First-principles data

Crystal & Space group & Case & Method & Remark & Result \\
\hline
α-AlF$_{3}$(01$\bar{1}$2) (CN = 5 site) & - & top Al atom (originally bonded to 5 F) carrying 1 SCH3 (the surface has 1 F fewer), 1.92 nm² cell & r2SCAN+rVV10 & - & atomic charge of Al from Bader analysis 2.62 e; total ligand charge from Bader analysis -0.71 e; outward displacement of the Al atom 0.15 angstrom; bond length from the Al atom to its nearest bonded surface atom 1.78 angstrom; no. of Al-surface bonds left 5 \\
the reactant complex of the gas-phase reaction Si(CH3)3(NHSi(CH3)3) + Si(OH)(NH2)3 → Si(CH3)3(OSi(NH2)3) + Si(CH3)3(NH2) & - & singlet; second reactant: a molecular model of a silanol on nitride; surface modeled: silicon nitride & PW6B95-D3(BJ)//ωB97X-D3(BJ) & not checked against measurements & H − H(separated reactants) at 298 K -32.5 kJ mol⁻¹ \\
TiF$_{3}$ adsorbed on the Al-terminated (110) surface of γ-TiAl & - & - & RPBE//rev-vdW-DF2 & the same calculation in rev-vdW-DF2 missed its lab check; may include the slab's own magnetism & adsorption energy ΔE$_{ads}$ (exothermic negative) -1.83 eV; formation energy referenced to solid Ti and gas-phase HF and H$_{2}$ -5.20 eV \\
reaction HBr* → Br* + H* on Si-terminated C54-TiSi2(111) precovered with 18.4 Si per nm² & - & 1.36 nm² cell & RPBE//rev-vdW-DF2 & the surface itself rearranges; the layer rearranges into a lower form than its reference; the layer is metastable; a lower path, on which other bonds change too, may exist; the clean surface's value is doubtful & change in apparent activation energy relative to the clean surface, both measured from the gas phase -0.09 eV \\
Al-terminated Al$_{3}$Ta(110) surface with one Al atom at 4.0 Å depth replaced by Ni & - & - & RPBE on rescaled rev-vdW-DF2 geometries & the same calculation in rev-vdW-DF2 missed its lab check on pure metals & substitution energy relative to bulk Al and ferromagnetic bulk Ni 0.56 eV \\
gaseous BMe2(NMe2) & - & - & PBE0-D3(BJ) & - & electric dipole moment 1.20 D; E$_{HOMO}$ -6.94 eV; theoretical frontier orbital energy gap 6.73 eV; ZPE 423.2 kJ mol⁻¹; S°_298 372 J/(mol K); harmonic wavenumber of the most intense infrared absorption 3013 cm-1 \\
aqueous reaction of H$_{3}$PO$_{4}$ with SiF$_{3}$–N(SiH$_{3}$)$_{2}$ (a molecular model of silicon nitride) to cleave the Si–N linkage & - & 3 further explicit waters, etchant at 1 mol/L, associative path & r2SCAN-D4/SMD//B3LYP-D4 & this method missed its lab check & relative Gibbs energy of the post-reaction complex (25 °C, separated reactants as zero) -15.2 kJ mol⁻¹ \\
(Sc_Al, V_N) defect pair at the 180° domain wall parallel to (10$\bar{1}$0) in hexagonal wurtzite AlN & - & the zigzag inversion boundary IDB*, charge +1, defect at (0.333, 0.667, 0) and (0.333, 0.667, -0.5) of the non-polar parent's cell, one defect per 93 Å² of wall, wall moving held flat & PBEsol on r2SCAN+rVV10 geometries & not checked against measurements; uncorrected for its images' field, which can attract the wall & easier-direction activation barrier for a domain-wall step across the defect 2.775 eV; energy barrier for the domain wall to step through the defect in the harder direction 3.072 eV; largest overall uphill energy for the domain wall to get past the defect, easier of the two directions 3.153 eV; overall energy barrier for the domain wall to pass the defect, harder direction 3.321 eV \\
amorphous indium gallium zinc oxide with an atomic ratio of In:Ga:Zn = 3:2:1 & - & In atom (neighbours O at 2.08, 2.15, 2.15, 2.27 and 2.55 Å; nearest metal Zn at 3.13 Å; 2.15 Å from the defect) with the most spin in its sphere at an O vacancy (charge +1; the missing O was bonded to 2 In and 2 Ga; nearest metals In at 2.1 Å, Ga at 2.3 Å, In at 2.3 Å, Ga at 2.4 Å and In at 3.0 Å) & r2SCAN & not checked against measurements; a learned potential made the glass; it may ionize in a larger cell; this method's Ga and In couplings were 30 to 70% too small in two measured radicals; the isotropic part lacks core polarization; this form is never the stable one in HSE06 & ¹¹⁵In hyperfine tensor average (A$_{xx}$ + A$_{yy}$ + A$_{zz}$)/3 3278 MHz; ¹¹⁵In hyperfine interaction along the principal axis of weakest coupling 3228 MHz; ¹¹⁵In HFCC (intermediate-magnitude principal component) 3229 MHz; ¹¹⁵In HFCC (largest-magnitude principal component) 3376 MHz \\
gas-phase dissociative ionization e⁻ + SiCpMe → SiMe + Cp⁺ + 2 e⁻ & - & - & B2GP-PLYP-D3(BJ)//ωB97X-D3(BJ) & not checked against measurements & 0 K thermochemical threshold energy 11.25 eV \\
homoepitaxial Mo adatom at a close-packed step of Mo(110), Ag solute atoms sitting in every other site of the step edge & - & - & r2SCAN+rVV10 & the adatom is metastable, as it's lower once it enters or rearranges the surface; the slab's magnetism may be an artefact; the added element's arrangement is assumed & total-energy difference, adatom at the base of the step minus adatom on the terrace -0.684 eV \\
rutile TiO2 with 1 Sn for Ti in 8 formula units & - & (101) film clamped to the lattice of MoO2, space group P1, the ideal rutile cell's axes & r2SCAN+rVV10 & not checked against measurements; for one orientation of the dopants & a-axis lattice constant 4.632 angstrom; unit cell parameter b 4.848 angstrom; unit cell parameter c 2.956 angstrom; unit-cell volume per formula unit (V/Z) 33.17 Å^3; maximum lattice angle deviation from 90° 2.2 degrees \\
MoP (molybdenum phosphide) & P$\bar{6}$m2 & H bound to the Mo vacancy & r2SCAN & not checked against measurements & log₁₀ c$_{v}$ for 50% H trapping at 100 °C (c$_{v}$ in vacancies per host atom) -7.7; log₁₀ c$_{v}$ for 50% H trapping at 400 °C (c$_{v}$ in vacancies per host atom) -4.6; log₁₀ c$_{v}$ for 50% H trapping at 800 °C (c$_{v}$ in vacancies per host atom) -3.2 \\
the reaction W((CH3)3CN)2(N(CH3)2)* → W((CH3)3CN)2* + N(CH3)2* on W(110) & - & - & harmonic transition-state theory on rev-vdW-DF2 & this method missed its lab check on barriers & log10 of the forward rate constant in s⁻¹ at 200 °C 2.8; log10 of the forward rate constant in s⁻¹ at 300 °C 4.5; log10 of the forward rate constant in s⁻¹ at 400 °C 5.7; log₁₀(k_−1/s⁻¹), reverse step, per site with θ = 1 for each reacting adsorbate, T = 300 °C -0.3 \\
MgO (magnesium oxide) & - & O vacancy (V$_{O}$), in its lowest form at each charge & r2SCAN & not checked against measurements & one third of the trace of the isotropic elastic dipole tensor, Tr(P)/3, in the 0 charge state (positive if the defect expands the lattice) 2.3 eV \\
a shorted capacitor of tetragonal (P4mm) BaTiO3 (001) between Rh-ended RhAl(001) electrodes & - & 16 cation planes thick, ending in TiO2 below and BaO above, CsCl-type RhAl strained to fit the film, abrupt single-domain model, polarized toward the top interface, reached by spontaneous reversal from the opposite polarity & r2SCAN+rVV10 & not checked against measurements & average out-of-plane polar cation–anion displacement in the bulk 0.14 angstrom \\
gaseous PH2(hmds) & - & hmds: bis(trimethylsilyl)amido & PBE0-D3(BJ) & - & distance from the central P to the ligand H atom 1.425 angstrom; distance from the central P to the ligand N atom 1.715 angstrom; intrinsic atomic orbital charge on the central P 0.36 e; Bader charge of the central P atom 1.74 e \\
ZnO (zinc oxide) & - & Be replacing Zn (Be$_{Zn}$), neutral, averaged over directions & r2SCAN + T-matrix and Boltzmann transport & this method missed its lab check & phonon thermal conductivity at room temperature and a defect density of 1 × 10¹⁷ cm⁻³ 48.1 W/(m·K); κ$_{ph}$ (T = 300 K, n$_{def}$ = 1 × 10¹⁸ cm⁻³) 48.0 W/(m·K); phononic thermal conductivity at room temperature with 1 × 10¹⁹ defects per cubic centimetre 46.8 W/(m·K); lattice thermal conductivity κ$_{L}$ (300 K, 1e20 defects/cm³) 38.6 W/(m·K); lattice part of the thermal conductivity at room temperature with 1 × 10²¹ defects per cm³ 18.0 W/(m·K) \\
SiMe3(NEt2) adsorbed on Si(100)-(2×1), with one OH and one H on each dimer, and every OH on the same side of the row & - & coverage 0.85 per nm², intact & ωB97M-V//r2SCAN+rVV10 & not checked against measurements & adsorbate binding energy E$_{b}$ (more negative = stronger binding) -0.86 eV \\
TiO$_{2}$ in the rutile structure with F on 4 of the O sites and 1 Ti site left vacant in 16 formula units & - & lowest arrangement found, stress-free, space group P1, the ideal rutile cell's axes a ≤ b, single domain at 0 K and fixed strain & PBEsol & the same calculation in r2SCAN+rVV10 missed its lab check; the cell is polar, so this may be a frozen ferroelectric's response; undoped rutile TiO2 comes out much too soft & mean static dielectric constant ε$_{0}$ 287; static κ along the a axis 232; b-axis static k value 247; static permittivity parallel to the c axis 381 \\
α-quartz SiO2 & P3221 & interstitial Fe, charge +2, spin 2, about C1 symmetry, nucleus: O with 2 Si at 1.64 to 1.66 Å, 2.46 Å from the atom with the most spin & DD-PBE0 on HSE06 geometries & - & isotropic part of the ¹⁷O hyperfine tensor -5.12 MHz; uniaxial hyperfine constant b of the oxygen-17 nucleus (A∥ = a + 2b) -1.45 MHz; quadrupolar coupling constant χ of oxygen-17 -4.99 MHz; N↑ − N↓ in the atom's Voronoi cell 0.021 electrons \\
tungsten cluster (n = 5) on a bare TaN(100) substrate in the distorted cubic phase & - & unreacted with the surface & PBEsol & the same calculation in r2SCAN+rVV10 missed its lab check; rests on an intact structure that is metastable against reacting with the surface; a soft, vacancy-free slab, unlike the real crystal & energy of the heaped or upright form less the flat-lying form -0.76 eV \\
dangling bond of O3≡Si• type near the SiO$_{2}$/Si$_{0.75}$Ge$_{0.25}$(001) interface (Si$_{0.75}$Ge$_{0.25}$ strained to Si) & - & 3.6 Å into the amorphous SiO2 from interface 2, total charge 0, reaction: Si-H + H′2 → Si-H′ + HH′ & HSE06 & one path at one site in one model; this method missed its lab check & activation energy of the forward reaction 2.34 eV; activation energy of the reverse reaction 2.70 eV; reaction energy, ΔE -0.35 eV \\
m-ZrO$_{2}$ & - & Ru replacing Zr (Ru$_{Zr}$), net spin 2 μB at charge 0 and 1 μB at charge -1 & HISS & the host also self-traps holes; such values missed their lab check & vertical PL energy, valence band hole captured by the defect at q = -1 2.22 eV; vertical optical transition energy for hole ionization at q = 0 4.10 eV \\
monoclinic (P21/c) Hf0.5Zr0.5O2 with Ge on 6.25% of the cation sites & - & stress-free, one quasi-random Hf15Zr15Ge2O64 cell & HSE06 & not checked against measurements & theoretical energy band gap (counting any defect levels) 5.3 eV \\
the gas-phase dissociative electron attachment e⁻ + 1,3-C4H6 → CH2CHCCH2 + H⁻ & - & parent molecule: 1,3-butadiene & CCSD(T)//ωB97X-D3(BJ) & not checked against measurements & 0 K thermochemical threshold energy 3.59 eV \\
the gas-phase dissociation CFI3⁻ → CI3 + F⁻ & - & - & ωB97M-V//ωB97X-D3(BJ) & not checked against measurements & energy change on dissociation at 0 K 2.83 eV \\
polar orthorhombic (Pca21) HfO2 & - & (101) film at -3% biaxial strain, uniform polarization reversal with oxygen crossing the cation planes, through Pbcm & r2SCAN+rVV10 & not checked against measurements & switching barrier E$_{b}$ 130.6 meV per formula unit; spontaneous polarisation along c, taken as half the switched charge 66.3 μC/cm2; spontaneous polarization P$_{s}$ perpendicular to the film plane 49.1 μC/cm2 \\
C* on Si-terminated HfSi(210) (lattice constants b < c < a) & - & - & RPBE//rev-vdW-DF2 & the same calculation in rev-vdW-DF2 missed its lab check; the surface itself rearranges & ΔE$_{form}$ (ref. CH$_{4}$(g) and H$_{2}$(g)) 2.79 eV \\
a free-standing (100) film of 2 cation layers cut from polar orthorhombic (Pca21) Hf0.5Zr0.5O2 & - & polar axis c, Hf and Zr in alternate planes, bare, faces named by its polarization as cut & r2SCAN+rVV10 & not checked against measurements; the film left that phase as it relaxed, and what it became depends on the search & mean bond length in cation plane 1 from the P+ surface 2.026 angstrom; mean bond length in cation plane 2 from the P+ surface 2.026 angstrom \\
amorphous indium gallium zinc oxide with an atomic ratio of In:Ga:Zn = 3:1:2 & - & In atom (bonded to 6 O; 2.62 Å from the defect) at interstitial H (charge +1; as a hydroxyl; nearest metals Zn at 2.3 Å, Zn at 2.4 Å, In at 2.6 Å, In at 2.6 Å and In at 2.8 Å) & r2SCAN & not checked against measurements; a learned potential made the glass; without the cell's charged background, about 0.2 eV higher per unit of positive charge; with the core hole its sign may differ & initial-state In 1s core-level binding energy shift relative to the In average in the defect-free film -0.07 eV; In 1s binding energy shift in the initial-state approximation, relative to the same atom without the defect 0.17 eV \\
the gas-phase ion-pair formation e⁻ + AsH(NH2) → As(NH2)⁺ + H⁻ + e⁻ & - & - & ωB97M-V//ωB97X-D3(BJ) & not checked against measurements & 0 K thermochemical threshold energy 9.57 eV \\